With r2SCAN-L, we obtain for a tetragonal Ni5Ir4(110) slab in No. 139 (film thickness 11.0 Å) a work function of 5.17 eV.
Calculations on a (100) slab of NiIr3 (~8 Å thick, outermost Ir replaced by Pt) with LDA (remark: doubtful) yield a work function of 5.46 eV.
With SOGGA, we obtain for a (11-20) slab of VCrRbCl6 (~9 Å thick, outermost Cl replaced by I) a work function of 4.93 eV.
Calculations on an orthorhombic Nb2TiGe6(001) slab in No. 21 (film thickness 20.3 Å) with HISS yield a work function of 4.25 eV.
With mBEEF, we obtain for a tetragonal BiSn2Ga(110) slab in No. 122 (film thickness 9.1 Å) a work function of 4.38 eV.
With r²SCAN, we obtain for a tetragonal Zn3Ni4Ge(100) slab in No. 139 (film thickness 9.6 Å) a work function of 4.73 eV.
With r²SCAN, we obtain for an orthorhombic Ni2PtFe3(100) slab in No. 51 (film thickness 5.5 Å) a work function of 4.77 eV.
With r²SCAN, we obtain for the (110) surface of NiSbTe in P213 (8.9 Å film) a work function of 4.56 eV.
With PBEsol, we obtain for an orthorhombic CrHf2N3(001) slab in No. 71 (film thickness 18.4 Å) a work function of 3.58 eV.
With r2SCAN+SOC, we obtain for a tetragonal AgPd4Ca5(110) slab in No. 123 (film thickness 9.9 Å) a work function of 2.96 eV.
Calculations on a tetragonal ZnPt2ScLa(100) slab in No. 119 (film thickness 8.1 Å) with MS-B86bl yield a work function of 3.22 eV.
With r²SCAN, we obtain for a rhombohedral Zn2CuBa(11-20) slab in No. 160 (film thickness 8.6 Å) a work function of 2.83 eV.
With vdW-DF-cx, we obtain for a cubic PtLa(110) slab in No. 225 (film thickness 16.8 Å) a work function of 3.31 eV.
Calculations on a cubic FeMoV2(110) slab in No. 225 (film thickness 8.3 Å) with LDA yield a work function of 4.95 eV.
With PBEsol, we obtain for a tetragonal MgCa4(110) slab in No. 87 (film thickness 13.6 Å) a work function of 2.87 eV.
With HSE06, we obtain for a tetragonal BiAgMg(001) slab in No. 129 (film thickness 20.6 Å) a work function of 3.80 eV.
With HSE06, we obtain for a tetragonal In2Pd4Ca(100) slab in No. 136 (film thickness 11.7 Å) a work function of 3.47 eV.
With HSE06, we obtain for the (100) surface of Nb8In in I4/mmm (4.9 Å film) a work function of 3.54 eV.
Calculations on a (110) film of NbPd2 (about 9 Å thick, with Ta for the outermost Nb) with r²SCAN yield a work function of 4.81 eV.
Calculations on a tetragonal Rh2WMg(110) slab in No. 123 (film thickness 10.1 Å) with HISS yield a work function of 4.48 eV.
Calculations on a (110) slab of Fe5O8 (~10 Å thick) with PBEsol yield a work function of 5.58 eV.
Calculations on a sheet of NbMo2SSe5 in Cm (1 layer) with r2SCAN+D3(BJ) yield a work function of 5.61 eV.
Calculations on the (101) surface of MgHf2Ir3 in P4/mmm (6.0 Å film) with HSE06 yield a work function of 3.71 eV.
Calculations on the (11-20) surface of SrAuAs in P-6m2 (6.6 Å film) with PBEsol yield a work function of 3.62 eV.
Calculations on a (10-11) slab of Sn4Cu2Ag (thickness t ≈ 7 Å (ordered-cell indices), Al substitution at the outermost Sn sites) with optPBE-vdW yield a work function of 4.28 eV.
With r²SCAN, we obtain for a (001) film of TiTaSn (about 7 Å thick, with Sb for the outermost Sn) a work function of 3.47 eV.
Calculations on the (10-10) surface of CoAl6Ge2 in P-62m (11.5 Å film) with r²SCAN yield a work function of 3.96 eV.
Calculations on a tetragonal GaPd2CaGe(100) slab in No. 129 (film thickness 4.2 Å) with r2SCAN+rVV10+SOC yield a work function of 3.78 eV.
With r²SCAN, we obtain for an orthorhombic Ir5V(100) slab in No. 65 (film thickness 7.6 Å) a work function of 5.24 eV.
With r2SCAN+D3(BJ), we obtain for a two-dimensional crystal of tetragonal Nb3Se2 in No. 139 (layer count 2) (remark: doubtful) a work function of 4.00 eV.
With LDA, we obtain for the (100) surface of IrAsTe in Pmn21 (9.8 Å film) a work function of 5.16 eV.
Calculations on an orthorhombic CuSr2(010) slab in No. 62 (film thickness 4.3 Å) with PBEsol yield a work function of 2.58 eV.